According to PBE0, beta-LuBO3 has a net magnetic moment μ of 0.00 μB/atom. At the DFT (r2SCAN) level, Hf3C2O (space group C2/m) shows a net magnetic moment μ of 0.00 μB/atom. At the r2SCAN+U level, Ag2Zn2Fe(PO4)3 (space group C2/c) shows a net magnetic moment μ of 0.00 μB/atom. According to r2SCAN+rVV10, Sb3Se4 (space group C2/m) has a net magnetic moment μ of 0.00 μB/atom. At the DFT (r2SCAN) level, LiBa2AlS4 (space group P21/m) shows a net magnetic moment μ of 0.00 μB/atom. At the DFT (r2SCAN) level, Sc3NbB6 (space group Amm2) shows a net magnetic moment μ of 0.00 μB/atom. According to DFT (r2SCAN), C5A3 (Ca5Al6O14) has a net magnetic moment μ of 0.00 μB/atom. According to r2SCAN+U, TiO (space group P63/mmc) has a net magnetic moment μ of 0.00 μB/atom. At the vdW-DF-cx level, IrTe5 (space group P-3m1) shows a net magnetic moment μ of 0.00 μB/atom. According to r2SCANh, AgScS2 (space group Pnma) has a net magnetic moment μ of 0.00 μB/atom. According to r2SCAN+rVV10, CsBaP (space group Pbcn) has a net magnetic moment μ of 0.00 μB/atom. At the DFT (r2SCAN) level, AgGa2Si2As5 (space group P21) shows a net magnetic moment μ of 0.00 μB/atom.